{"formula": "amorphous oxide with a metal composition of In:Ga:Zn = 4:1:1", "case": "O atom (bonded to 4 In; 2.78 Å from the defect) at an O vacancy holding one H (charge -1; as H on metal; the missing O was bonded to 3 In and 1 Ga; nearest metals In at 2.2 Å, In at 2.2 Å, Ga at 2.6 Å, In at 2.9 Å and In at 3.0 Å)", "xc": "r2SCAN meta-GGA", "remark": "such values missed their lab check; a learned potential made the glass; metals trap two of the electrons, and in HSE06 such forms are almost never as stable as charge +1; includes a lasting rearrangement of the glass", "quadrupole coupling C_Q of ¹⁷O [MHz]": 2.57, "field-gradient asymmetry η": 0.74}
{"formula": "F_O defect in a-In-Ga-Zn-O with a cation ratio of In:Ga:Zn = 3:2:1", "case": "O site, d(O–Ga) = 1.88, 1.89 Å and d(O–In) = 2.25, 2.29 Å in the pristine structure", "xc": "HSE06 (relaxed in HSE06)", "remark": "a learned potential made the glass; not checked against measurements; one site in one model", "reaction energy of filling the O vacancy (negative if favourable) (from ½F2, charge 0 when empty and +1 when filled, Fermi level at the conduction band minimum) [eV]": -4.19, "reaction energy of filling the O vacancy (negative if favourable) (from ½F2, charge +2 when empty and +1 when filled, Fermi level at the conduction band minimum) [eV]": -4.66}
{"formula": "(101) face of α-cristobalite (SiO2) bearing 4.9 single silanol groups per square nanometre", "case": "ordered monolayer of the silanetriol C11H26O3Si (O-H* + R-Si(OH)3 → O-Si(OH)2R* + H2O, R = undecyl), 4.9 molecules/nm², 2 per cell", "xc": "rev-vdW-DF2", "remark": "not checked against measurements; the silanes aren't cross-linked", "reaction energy per molecule (from the uncoated surface and the gas, negative if favourable) [eV]": -1.47, "reaction energy per area (from the uncoated surface and the gas, negative if favourable) [eV/nm²]": -7.2}
{"formula": "cubic Sc2O3", "sg": "Ia-3", "case": "Li interstitial, atoms exchanged with reservoirs of the pure elements", "xc": "HSE06 hybrid DFT", "remark": "a lower state may be missing; not checked against measurements", "formation energy with Fermi level in mid gap [eV]": -0.77, "most stable charge with Fermi level in mid gap [e]": 1, "formation energy with Fermi level at valence band top (charge +1) [eV]": -3.63, "formation energy with Fermi level at valence band top (charge 0) [eV]": 1.82}